[GGA-PBEsol] indium orthoniobate [P2/c, #13], mercury replacing indium, 1 in 4 (remark: doubtful: the moment doesn't fit the electron count, so bands are partly filled on this k-mesh): net spin magnetic moment per cell = 0.719 Bohr magnetons, largest atomic spin magnetic moment = 0.142 Bohr magnetons
[HSEsol] Ti2V2GaS8 [Imm2], Hf substituting for Ti, 1 in 4 (remark: doubtful: the run may have ended in a false, metastable or unconverged electronic or spin state): net spin magnetic moment per cell = 4 Bohr magnetons, largest atomic spin magnetic moment = 1.251 Bohr magnetons
[DD-RSH-CAM] InPb₂I₅ [Fmmm, #69], neutral vacant iodine site (14-fold site), 32-atom cell (remark: doubtful): net spin magnetic moment per cell = 1 Bohr magnetons
[SOGGA] Mg₃Se₂Te [Cc, #9], antimony replacing selenium (site 1 of 2), 1 in 16: net spin magnetic moment per cell = 1 Bohr magnetons, largest atomic spin magnetic moment = 0.239 Bohr magnetons
[GGA-PBEsol] Ba₂ZrTiN₄ [P4mm, #99], neutral vacant nitrogen site (next to 1 Ti), 32-atom cell (remark: doubtful): net spin magnetic moment per cell = 0.443 Bohr magnetons, largest atomic spin magnetic moment = 0.070 Bohr magnetons
[r2SCAN+D3(BJ)-ATM] KC₂N₂I [C2/m, #12], neutral vacant potassium site, 24-atom cell: net spin magnetic moment per cell = 0.999 Bohr magnetons, largest atomic spin magnetic moment = 0.125 Bohr magnetons
[rMS-RPBEl] pyrite platinum dinitride, nickel replacing nitrogen, 1 in 16: net spin magnetic moment per cell = 1 Bohr magnetons, largest atomic spin magnetic moment = 0.538 Bohr magnetons
[r2SCAN meta-GGA] Ca3CoMnO6 [R-3c], neutral O vacancy, 44-atom cell: net spin magnetic moment per cell = 24 Bohr magnetons, largest atomic spin magnetic moment = 3.069 Bohr magnetons
[HSE06 hybrid DFT] LaNiO₃ [Imma, #74], zinc replacing nickel, 1 in 8: net spin magnetic moment per cell = 6 Bohr magnetons, largest atomic spin magnetic moment = 1.548 Bohr magnetons
[N12] RbMg₄Sb₃ [R-3m, #166], neutral native rubidium interstitial, 32-atom cell (remark: doubtful): net spin magnetic moment per cell = 0.236 Bohr magnetons, largest atomic spin magnetic moment = 0.008 Bohr magnetons
[r2SCAN meta-GGA] Li₂MgMnF₆ [R3, #146], lead replacing lithium (site 1 of 2), 1 in 8: net spin magnetic moment per cell = 19 Bohr magnetons, largest atomic spin magnetic moment = 4.404 Bohr magnetons
[r2SCAN+rVV10] SrCaCr₂O₈ [I-4m2, #119], neutral vacant chromium site (site 2 of 2), 36-atom cell: net spin magnetic moment per cell = 6 Bohr magnetons, largest atomic spin magnetic moment = 1.402 Bohr magnetons
[HSEsol] silicon dioxide [P6₃22, #182], sodium replacing silicon, 1 in 12: net spin magnetic moment per cell = 3 Bohr magnetons, largest atomic spin magnetic moment = 0.736 Bohr magnetons
[MS0] Mg₃Cd₅Te₈ [Pm, #6], bismuth replacing tellurium (site 4 of 8), 1 in 16 (remark: doubtful: the moment doesn't fit the electron count, so bands are partly filled on this k-mesh): net spin magnetic moment per cell = 0.778 Bohr magnetons, largest atomic spin magnetic moment = 0.208 Bohr magnetons
[r2SCAN meta-GGA] Ga₂Al₄P₃As₃ [P3m1, #156], mercury replacing aluminum (site 4 of 4), 1 in 16 (remark: doubtful: the moment doesn't fit the electron count, so bands are partly filled on this k-mesh): net spin magnetic moment per cell = 0.556 Bohr magnetons, largest atomic spin magnetic moment = 0.086 Bohr magnetons
[DFT-LDA] Ag₆TaNbTe₈ [P-4m2, #115], lead replacing silver (site 1 of 3), 1 in 12 (remark: doubtful): net spin magnetic moment per cell = 0.315 Bohr magnetons, largest atomic spin magnetic moment = 0.097 Bohr magnetons